DFT results

* RuBi₂Te₄ (R3̄m): r²SCAN+rVV10 bulk modulus B 38 GPa
* SnGe₂N₂ (Cmc2₁), (110) facet: r2SCAN meta-GGA surface energy per unit area 1.04 J/m²
* GaNaSb₄ (F222): an independent-particle absorption spectrum (r²SCAN+rVV10, shifted to G0W0's gap) calculated absorption onset relative to the band gap 0.30 eV, birefringence at 589 nm 2.467, optical constant n at 589 nm 4.95
* W₂TiO₆ (P4₂/mnm): r²SCAN+U G 75 GPa, elastic modulus 205 GPa